Compound & Method & d$_{min}$(Mo–Si), adsorbate Mo to surface Si [angstrom] & Shortest bond from adsorbate Mo to surface Mo [angstrom] \\
\hline
atomic Mo adsorbed on Si-terminated tetragonal MoSi2(112) & rev-vdW-DF2 & 2.47 & 3.20 \\